- adsorbed Ta(CH$_{3}$)$_{3}$(NH$_{3}$)Cl$_{2}$ species on the N-terminated (10-11) facet of ε-phase TaN: RPBE//rev-vdW-DF2 (remark: the same calculation in rev-vdW-DF2 missed its lab check; some starts fell apart, so it may be short-lived) formation energy with Ta(s), CH$_{4}$(g), HCl(g), NH$_{3}$(g) and H$_{2}$(g) as reference species -0.51 eV